Within transition-state theory on r²SCAN+rVV10 (no better than guessing on published processes), the initial uptake of bis(tert-butylimido)bis(dimethylamido)molybdenum with no inhibitor on clean cobalt (0001) versus OH-terminated amorphous SiO2 (4.1 OH/nm²) (precursor at 10 Pa) (remark: this method missed its lab check on sticking probabilities; first steps on ideal surfaces, not a film's selectivity; one patch of a glass that a learned potential made; the slab has a lower form; this approach missed its lab check on selectivity; uptake on Co(0001) may be too high; uptake on SiO2 may be too high) is found to have a log10 of the uptake rate on Co(0001) over that on SiO2 (150 °C) of 0.0, a log10 of the uptake rate on Co(0001) over that on SiO2 (250 °C) of 0.0 and a log10 of the uptake rate on Co(0001) over that on SiO2 (350 °C) of 0.0.